{"formula": "Ni₁₂AlAs₃", "sg": "P4/mmm", "xc": "r²SCAN", "DOS near EF (about ±0.4 eV) [states/eV per atom]": 0.762, "G_Hill [GPa]": 82.02, "VRH Young's modulus [GPa]": 217.1, "C11 [GPa]": 294.2, "C12 [GPa]": 159.4, "C13 [GPa]": 161.4}
{"formula": "Ca5Au2", "sg": "C2/c", "case": "-3.6% uniaxial strain along [010], other dimensions held", "xc": "r²SCAN", "DOS near EF (about ±0.4 eV) [states/eV per atom]": 0.792, "strain energy [meV atom⁻¹]": 6.598, "uniaxial stress (tension positive) [GPa]": -1.737}
{"formula": "TiRu6Si5", "sg": "Cmmm", "case": "-1% uniaxial strain along [010]", "xc": "r²SCAN", "DOS near EF (about ±0.4 eV) [states/eV per atom]": 0.168, "strain energy [meV atom⁻¹]": 1.206, "uniaxial stress (tension positive) [GPa]": -2.988}
{"formula": "Ba₆Zn₂CdIn₃", "sg": "Immm", "xc": "r2SCAN+SOC", "DOS near EF (about ±0.4 eV) [states/eV per atom]": 0.744}